TiTaIn2 (110) (P4/mmm), 4.1-Å-thick slab by PBEsol+DMFT -> largest lasting moment of a d shell in the paramagnet 0.793 μB, largest instantaneous moment of a d shell 1.786 μB, mass enhancement of the quasiparticles 1.999